First-principles data

- In5GaN4As2 (P1, No. 1): HSE06 density of states within about 0.4 eV of the Fermi level 0.055 states/eV per atom, energy of mixing from In3N2As and Ga3N2As in the Imm2 structure 16.02 meV/atom